First-principles data

h-ZrRuP / PBEsol / heat of formation: -1.20 eV/atom
Li2N2S5O in C2 / LDA / heat of formation: -0.33 eV/atom